Calculated properties

At the LC-ωPBE level, an As atom with a dangling bond and two back bonds to Ga near the boundary between Al2O3 and As-terminated (001) GaAs (0.7 Å into the GaAs from interface 1, the upper As-terminated (001) face of GaAs against Al2O3, total charge 0, reaction: among the atoms of As• + NH3, a step that breaks As-As, Al-N and N-H and forms As-N, As-H and Al-N) (remark: one path at one site in one model; the dangling bond's spin starts on another atom; not checked against measurements) shows a ΔEIS vs. DB⁰ + NH3(g) of -0.62 eV and an energy of the final state with respect to the neutral dangling bond plus free NH3 of 0.16 eV.